{"formula": "F_O defect in amorphous InGaZnO4", "case": "½F2 and ½O2 reservoirs, electron chemical potential at the CBM, O site with Ga/Zn/In bonds of 1.84/1.96/2.19 Å in the defect-free cell", "xc": "hybrid DFT (HSE06)", "remark": "a learned potential made the glass; not checked against measurements; one site in one model", "formation energy (charge +1) [eV]": -0.99, "formation energy (charge -1) [eV]": 1.56}
{"formula": "decomposition of adsorbed Ta(HN(CH3)2)(NH2) to adsorbed Ta(NH2) and HN(CH3)2 on the nitrogen-terminated (10-11) surface of ε-TaN", "xc": "optB88-vdW//rev-vdW-DF2", "remark": "the same calculation in rev-vdW-DF2 missed its lab check; the barrier may be too low, as DFT didn't follow the whole path", "activation barrier from the adsorbed reactant [eV]": 1.10}
{"formula": "bare Ru(0001) surface", "case": "(benzene)(1,3-cyclohexadiene)ruthenium adsorbed, slab cell with a surface area of 1.01 nm²", "xc": "r2SCAN+rVV10", "remark": "crowded by its periodic images; the adsorbed molecule has a nearly broken bond", "shortest distance from the molecule's Ru to the surface's Ru [Å]": 2.24, "shortest distance from the molecule's C to the surface's Ru [Å]": 2.18, "elongation of the molecule's most stretched Ru-C bond on adsorption [%]": 113, "net Bader charge of the adsorbed molecule [e]": -0.78}
{"formula": "molybdenum (Mo)", "case": "substitutional P dopant", "xc": "DFT (r2SCAN)", "remark": "the same calculation in PBEsol missed its lab check", "relaxation volume [Å³]": -4.6, "slope of the formation energy with tensile biaxial strain in the (110) plane [meV/%]": 86, "slope of the formation energy with tensile strain under uniaxial stress along [100] [meV/%]": 39}
{"formula": "otherwise hydrogen-terminated Si(110) surface", "case": "band of the wag of SiH2 bonded to Cl and Si (one mode per cell) at the reacting site before the step SiH2Cl* → SiH* + HCl(g) (at two bonded surface atoms (Si-SiH2Cl and Si-H)), A_cell = 1.3 nm²", "xc": "rev-vdW-DF2", "remark": "not checked against measurements", "infrared intensity (per cell, field normal to the surface) [km/mol]": 94}
{"formula": "gas-phase ion-pair formation e⁻ + WO(NMe2) → W(NMe2)⁺ + O⁻ + e⁻", "xc": "r2SCAN-D4//ωB97X-D3(BJ)", "remark": "not checked against measurements", "thermochemical threshold energy at 0 K [eV]": 12.31}
{"formula": "one Li atom on an ideal, vacancy-free GaSe ML membrane (freestanding)", "xc": "HSE06+rVV10 on r2SCAN+rVV10 geometries", "remark": "the same calculation in r2SCAN+rVV10 missed its lab check; may not be converged", "binding energy (at its deepest site, against the free atom, positive if bound) [eV]": 0.92, "energy relative to the free atom (at the transition state for passing through) [eV]": -0.01}
{"formula": "amorphous SiO2 surface carrying 4.1 × 10¹⁴ OH/cm²", "case": "band of the bend of OH bonded to Si (mixed with the Si-O stretch of OH bonded to Si; motion of the slab's own bonds; the higher in wavenumber of 2 such; one mode per cell) at the reacting site before the step O-H* + SiHCl3 → O-SiHCl2* + HCl, A_cell = 1.5 nm²", "xc": "r2SCAN+rVV10", "remark": "one small patch, and a learned potential made the glass; less sure, as it couples to atoms that were held", "share of the named motion in the band [%]": 61}
{"formula": "the gas-phase dissociative ionization e⁻ + MoCl(OMe) → MoCl⁺ + OCH3 + 2 e⁻", "xc": "ωB97M-V//ωB97X-D3(BJ)", "remark": "not checked against measurements", "thermochemical threshold energy at 0 K [eV]": 11.50}
{"formula": "gaseous Zn(dmae)2", "case": "name: bis(2-dimethylaminoethoxo)zinc", "xc": "binary-encounter-Bethe (BEB) theory on Hartree-Fock orbitals with an ωB97M-V threshold", "remark": "not checked against measurements", "total electron-impact ionization cross section at 10 eV [Å²]": 0.255, "total electron-impact ionization cross section at 12 eV [Å²]": 1.07, "total electron-impact ionization cross section at 15 eV [Å²]": 3.00, "total electron-impact ionization cross section at 20 eV [Å²]": 8.56, "total electron-impact ionization cross section at 30 eV [Å²]": 17.9, "total electron-impact ionization cross section at 50 eV [Å²]": 26.8}
{"formula": "isolated slab with 6 metal-atom layers built from bulk ferroelectric Pca21 Hf0.5Zr0.5O2 in the (001) orientation", "case": "polar along c, alternating Hf/Zr cation planes, 26 Å² surface cell with 1 H2O added per face, faces named after the polarization direction as cut", "xc": "PBEsol on r2SCAN+rVV10 geometries", "remark": "not checked against measurements", "energy of the crystal that it was cut from relative to the bulk monoclinic (P21/c) phase [meV per cation]": 55.8}
{"formula": "the aqueous cleavage of the Si-N bond of Si(NHSiH3)2F-NHSiH3 (a cluster model of silicon nitride) by NH2OH (by its O)", "case": "3 further explicit waters, etchant at 1 mol/L, associative path", "xc": "r2SCAN-D4/SMD//B3LYP-D4", "remark": "this method missed its lab check", "Gibbs energy of the reactant complex relative to the separated reactants (25 °C) [kJ/mol]": 25.4, "Gibbs energy of the first transition state relative to the separated reactants (Si-O forms, 25 °C) [kJ/mol]": 39.9, "Gibbs energy of the first intermediate relative to the separated reactants (adduct, 25 °C) [kJ/mol]": 16.6, "Gibbs energy of the second transition state relative to the separated reactants (H transfer, 25 °C) [kJ/mol]": 52.9, "Gibbs energy of the second intermediate relative to the separated reactants (adduct, 25 °C) [kJ/mol]": 26.1, "Gibbs energy of the third intermediate relative to the separated reactants (adduct, 25 °C) [kJ/mol]": 19.0}
{"formula": "the gas-phase dissociation Ni(CO)2(PH3) → Ni(CO)(PH3) + CO", "xc": "r2SCAN-D4//ωB97X-D3(BJ)", "remark": "not checked against measurements", "bond dissociation energy at 0 K [eV]": 1.90}
{"formula": "TiF3-OTi(OH)3 dissolved in water", "case": "initial state, bond at the dash not yet attacked", "xc": "ωB97M-V/SMD//B3LYP-D4", "Ti-O Wiberg bond order (bond to the leaving group)": 1.2, "intrinsic atomic orbital charge on the central Ti [e]": 1.69, "intrinsic atomic orbital charge on the leaving O [e]": -0.71, "HOMO energy [eV]": -11.750, "LUMO energy (may be a diffuse state) [eV]": 0.030}
{"formula": "gaseous InMe2(dmae)⁺", "case": "doublet, cation of: (2-dimethylaminoethoxo)dimethylindium", "xc": "ωB97X-D3(BJ)", "Hirshfeld charge on the In atom [e]": 0.63, "Hirshfeld charge on each methyl ligand [e]": -0.09, "Hirshfeld charge on the 2-dimethylaminoethoxo ligand [e]": 0.56, "Hirshfeld spin population on the In atom": 0.01, "Hirshfeld spin population on each methyl ligand": 0.01, "Hirshfeld spin population on the 2-dimethylaminoethoxo ligand": 0.97}
{"formula": "amorphous indium gallium oxide with an atomic In:Ga ratio of 3:1", "case": "In atom (bonded to 5 O; to 6 O without the defect; 2.42 Å from the defect) at an O vacancy (charge 0; the missing O was bonded to 4 In; nearest metals In at 1.8 Å, In at 2.2 Å, In at 2.3 Å, In at 2.4 Å and Ga at 3.6 Å)", "xc": "DFT (r2SCAN)", "remark": "not checked against measurements; a learned potential made the glass; with the core hole its sign may differ", "initial-state In 1s binding-energy shift (relative to its element's mean in the defect-free film) [eV]": 0.34, "initial-state In 1s binding-energy shift (relative to the same atom without the defect) [eV]": 0.30}
{"formula": "CCO adsorbed on Rh(211)", "xc": "rev-vdW-DF2", "remark": "this method missed its lab check", "formation energy (against CH4(g), H2O(g) and H2(g)) [eV]": 2.47}
{"formula": "Sn_S in free-standing monolayer 1T-HfS2", "xc": "hybrid DFT (HSE06)", "remark": "a shallow level, mostly set by the cell's size; depends on the cell's size; such values missed their lab check", "transition level above valence band (+2/+1) [eV]": 1.55, "transition level below conduction band (+2/+1) [eV]": 0.63, "transition level relative to the vacuum level (+2/+1) [eV]": -5.50}
{"formula": "monoclinic zirconium oxide", "case": "Zr monovacancy, charge -3, spin 1/2, about C1 symmetry, nucleus: Zr with 7 O at 2.04 to 2.29 Å, 2.06 Å from the atom with the most spin", "xc": "hybrid DFT (HSE06)", "remark": "this charge is never the stable one; the isotropic part is numerically unsure by about 3 MHz; the isotropic part lacks core polarization", "principal ⁹¹Zr hyperfine value (smallest in size) [MHz]": 8.13, "principal ⁹¹Zr hyperfine value (middle in size) [MHz]": 12.7, "principal ⁹¹Zr hyperfine value (largest in size) [MHz]": 13.2}
{"formula": "free pair of neutral phosphorus and technetium atoms", "case": "in the lowest electronic state located", "xc": "scalar-relativistic r2SCAN", "highest occupied orbital energy (1.8 Å apart) [eV]": -3.87, "highest occupied orbital energy (2 Å apart) [eV]": -4.14}
{"formula": "gallium(III) nitride (GaN)", "case": "vacancy–O defect pair (V_{Ga}–O_{N}), charge +1, spin 3/2, about Cs symmetry, nucleus: Ga with 4 N at 1.93 to 1.94 Å, 1.93 Å from the atom with the most spin, mean of 2 alike, the higher in isotropic coupling's size of 2 such", "xc": "PBEsol on HSE06 geometries", "remark": "a state with opposed spins is lower; the ground state is unsure", "quadrupole coupling eQVzz/h of ⁶⁹Ga [MHz]": 9.97, "net spin on the atom (in its Voronoi cell) [electrons]": -0.001}
{"formula": "bare Cu(111) surface", "case": "reaction [C4H9S]* + Hf(OtBu)4 → OtBu* + [C4H9S]Hf(OtBu)3* (Hf(OtBu)4 = tetrakis(tert-butoxo)hafnium) at a full inhibitor layer of butanethiol (bound by BuSH → C4H9S* + ½ H2; 6.1 per nm²), slab cell with a surface area of 1.48 nm²", "xc": "r2SCAN+rVV10", "remark": "not checked against measurements; a higher saddle may lie on the way; a surface atom is drawn up, over an unknown barrier; an inhibitor lifts off the surface, over an unknown barrier; an unconfirmed saddle", "transition-state energy (relative to the separated reactants) [eV]": 2.65, "activation barrier (from the adsorbed state) [eV]": 3.22}
{"formula": "amorphous Si3N4, surface groups: 4.3 NH2/nm² + 4.3 NH/nm²", "case": "reaction N-H* + SiPh(OMe)3 → N-SiPh(OMe)2* + MeOH (SiPh(OMe)3 = trimethoxy(phenyl)silane), slab cell with a surface area of 1.16 nm²", "xc": "ωB97M-V//r2SCAN+rVV10", "remark": "not checked against measurements; its edge-sharing tetrahedra may be unusually reactive; one patch of a glass that a learned potential made; the slab has a lower form", "reaction energy (from the separated reactants to the adsorbed products) [eV]": -0.77, "reaction energy (from the separated reactants to the separated products) [eV]": -0.50, "desorption energy of the gaseous product [eV]": 0.26}
{"formula": "gas-phase reaction Hf(NMe2)3(NiPr2) → Hf(NHiPr)(NMe2)3 + propene", "xc": "transition-state theory on ωB97M(2)//PBE0-D3(BJ)", "remark": "not checked against measurements", "log10 of the high-pressure rate constant in s⁻¹ (200 °C)": -18.8, "log10 of the high-pressure rate constant in s⁻¹ (300 °C)": -13.2, "log10 of the high-pressure rate constant in s⁻¹ (400 °C)": -9.3}
{"formula": "CF3CH(O)CF3 + H channel of gas-phase (CF3)2CHOH dissociation", "case": "parent molecule: hexafluoroisopropanol", "xc": "ωB97M-V//ωB97X-D3(BJ)", "remark": "not checked against measurements", "bond dissociation energy at 0 K [eV]": 4.62}
{"formula": "amorphous InGaZnO_x (In/Ga/Zn molar ratio 5/1/6)", "case": "In atom (bonded to 6 O at 2.11 to 2.29 Å), defect-free quenched configuration #2", "xc": "DFT (r2SCAN)", "remark": "such values missed their lab check, which had only other elements; a learned potential made the glass", "quadrupole coupling C_Q of ¹¹⁵In [MHz]": -110, "field-gradient asymmetry η": 0.16}
{"formula": "the gas-phase reaction Si(NEt2)4 + H2S → Si(NEt2)3(SH) + HNEt2", "xc": "transition-state theory on PBE0-D3(BJ)", "remark": "not checked against measurements; the barrier from the reactants' complex may be much higher", "log10 of the rate per molecule in s⁻¹ under 100 Pa of the co-reactant (200 °C)": -17.4, "log10 of the rate per molecule in s⁻¹ under 100 Pa of the co-reactant (300 °C)": -14.1, "log10 of the rate per molecule in s⁻¹ under 100 Pa of the co-reactant (400 °C)": -11.8}
{"formula": "amorphous gallium zinc oxide with an atomic Ga:Zn ratio of 2:1", "case": "O atom (neighbours Ga at 1.84 Å (which has 5 O), Ga at 1.84 Å (3 O), Zn at 2.00 Å (4 O); 2.93 Å from the defect) at an O vacancy (charge +1; the missing O was bonded to 2 Ga and 1 Zn; nearest metals Ga at 1.4 Å, Ga at 1.8 Å, Zn at 2.6 Å, Ga at 3.5 Å and Zn at 3.6 Å)", "xc": "LAK on r2SCAN geometries", "remark": "a learned potential made the glass; this form is never the stable one in HSE06", "net s spin on the atom (in its PAW sphere) [electrons]": 0.007, "net p spin on the atom (in its PAW sphere) [electrons]": 0.052}
{"formula": "free pair of neutral selenium and cesium atoms", "case": "unrestricted formalism, lowest electronic state obtained", "xc": "scalar-relativistic r2SCAN", "expectation value of S² (0.3 Å apart)": 0.76, "expectation value of S² (0.35 Å apart)": 0.75, "expectation value of S² (0.4 Å apart)": 0.75, "expectation value of S² (0.45 Å apart)": 0.75, "expectation value of S² (0.5 Å apart)": 3.76, "expectation value of S² (0.6 Å apart)": 8.76}
{"formula": "rhombohedral perovskite lanthanum aluminum oxide", "case": "H–F defect pair (H_{i}–F_{O}), lowest-energy configuration for each charge state", "xc": "hybrid DFT (HSE06)", "remark": "rough, as the host's stress is far from linear; the pair may not be bound; not checked against measurements", "pressure coefficient of the transition level's height above the valence band (+2/0) [meV/GPa]": 11, "pressure coefficient of the transition level's depth below the conduction band (+2/0) [meV/GPa]": -20}
{"formula": "polar orthorhombic (Pca21) Hf0.5Zr0.5O2 with Y on 6.25% of the cation sites and compensating vacancies on 1.56% of the O sites", "case": "(111) film at -2% biaxial strain, one quasi-random Hf15Zr15Y2O63 cell", "xc": "r2SCAN+rVV10", "volume per cation site [Å³]": 33.14, "mean polar displacement of the anions from their fluorite sites [Å]": 0.278, "mean in-plane stress (positive if tensile) [GPa]": -7.9}
{"formula": "zircon-type hafnium orthosilicate", "case": "substitutional F on the O site, charge 0, spin 1/2, about Cs symmetry, nucleus: O with 1 Si at 1.62 Å and 2 Hf at 2.10 to 2.30 Å, 1.62 Å from the atom with the most spin, mean of 2 alike", "xc": "r2SCAN on HSE06 geometries", "remark": "this charge is never the stable one; in a test radical the isotropic part was over 25% off the all-electron value", "isotropic ¹⁷O hyperfine coupling a [MHz]": -40.7, "axial ¹⁷O hyperfine coupling b (A∥ = a + 2b) [MHz]": -8.36}